First-principles data

Si at the Σ9 (111)/(-1-15)[1-10] asymmetric tilt grain boundary in fcc Cu, substituting on the most compressed Cu site, one solute atom per 1.00 nm² by r2SCAN meta-GGA (remark: this method missed its lab check) → segregation energy from a substitutional site in bulk Cu (negative if bound) -0.22 eV